First-principles data

BaCrIO6 (P312) by r²SCAN -> field gradient Vzz (O) 13.1 ×10²¹ V/m², field gradient's asymmetry (O) 0.36, quadrupole coupling size (O) 8.13 MHz, highest NQR line (O) 2.38 MHz
La-Ag-Au-Ga compound La₂AgAu₄Ga₃ (P4̄m2, no. 115) by r²SCAN -> electrons per atom (filled shells, Au 5d) 9.6, band centre from the Fermi level (filled shells, Au 5d) -5.01 eV, electrons per atom (filled shells, Ga 4s) 1.3, band centre from the Fermi level (filled shells, Ga 4s) -6.50 eV, electrons per atom (filled shells, Ga 4p) 2.4, band centre from the Fermi level (filled shells, Ga 4p) -2.90 eV
Ca₃HfZr₂As₆ (calcium hafnium zirconium arsenide) (C2/m, no. 12) by r²SCAN -> interband ε2 (3 eV) 6.4, interband ε2 (5 eV) 11
La2Pd3GaAl4 (P-4m2) by r²SCAN -> nearest neighbours (Pd–Al) 2.50 Å, nearest neighbours (Ga–Al) 2.60 Å, nearest neighbours (La–Al) 3.31 Å
PbVO3Cl (Pnma) by r²SCAN+rVV10 -> mean Bader charge (Pb) 1.47 e, mean Bader charge (V) 2.28 e, mean Bader charge (O) -1.03 e, mean Bader charge (Cl) -0.65 e
CsCu₂OsCl₈ (cesium copper osmium chloride) (C2/m, no. 12) by r²SCAN+rVV10 -> nearest neighbours (Cu–Cl) 2.22 Å, nearest neighbours (Os–Cl) 2.29 Å, nearest neighbours (Cs–Cl) 3.43 Å
Li₃YBr₄Cl₂ (C2, no. 5) by r²SCAN+rVV10 shifted to the HSE06 gap -> refractive index at 589 nm (at 44° from c) 1.83, refractive index at 589 nm (along b) 1.84, refractive index at 589 nm (at 23° from a) 1.86
MgNi₆Si₄ (magnesium nickel silicide) (P6̄m2, no. 187) by r²SCAN -> electrons per atom (filled shells, Ni 3d) 8.9, band centre from the Fermi level (filled shells, Ni 3d) -2.78 eV, electrons per atom (filled shells, Si 3p) 3.2, band centre from the Fermi level (filled shells, Si 3p) -4.66 eV
Zr₄Nb₂Ga₃N₃ (zirconium niobium gallium nitride) (C2/c, no. 15) by r²SCAN -> volume 15.3 Å³ per atom
C₁₈H₂₀Ag₂N₈ (P1̄, no. 2) by r²SCAN+rVV10 -> energy above hull 216 meV/atom, cohesive energy 4.79 eV/atom, density 2.01 g/cm³
Pd5Ge (Cmmm) by r²SCAN -> mean Bader basin volume (Pd) 15.2 Å³, mean Bader basin volume (Ge) 13.1 Å³
C12H28N4O2P2 (P-1) by r²SCAN+rVV10 -> electrons per atom (filled shells, C 2p) 3.1, band centre from the valence band top (filled shells, C 2p) -5.17 eV, electrons per atom (filled shells, H 1s) 0.7, band centre from the valence band top (filled shells, H 1s) -5.30 eV, electrons per atom (filled shells, P 3p) 1.6, band centre from the valence band top (filled shells, P 3p) -5.98 eV